Calculated properties

At the r²SCAN level, AlMn2Si3B24 in Pmn2_1 shows a volume of 9.5 Å³/atom.
At the r²SCAN level, Zn3W4 in Cm shows a volume of 15.2 Å³/atom.